MACE-MPA-0 (machine-learned potential) gives a neutral hafnium monovacancy (VHf) in B1 HfC (supercell of 32 atoms, under carbon-rich conditions) a formation energy of 5.98 eV.
DFT (LDA) predicts that a neutral phosphorus self-interstitial (P_i) in GaBPAs in R3m (28-atom supercell, referenced to the pure elements) (remark: doubtful: it includes the strain energy of another functional's geometry) has a formation energy of 1.11 eV.